Computed values

* N on O's site with added H near the interface of amorphous HfO2 on amorphous InGa3Zn2O8, 6.4 Å into the amorphous InGa3Zn2O8 from interface 1: HSE06 (remark: one site in one model; a metastable level; the passivant doesn't stay bonded at the defect; includes a wider rearrangement of the stack; its depth differs with its charge; this method missed its lab check) transition level above valence band of amorphous InGa3Zn2O8 (+2/+1) 1.49 eV
* O vacancy with 2 added H atoms near the amorphous Al<sub>2</sub>O<sub>3</sub>/amorphous InGa<sub>3</sub>Zn<sub>2</sub>O<sub>8</sub> interface, within non-crystalline InGa<sub>3</sub>Zn<sub>2</sub>O<sub>8</sub>, 1.1 Å from interface no. 1: r2SCAN (remark: one site in one model; one charge is only metastable; the glass itself may hold the carrier; includes a wider rearrangement of the stack; the same calculation in HSE06 missed its lab check) transition level above valence band of amorphous InGa3Zn2O8 (+2/0) 2.57 eV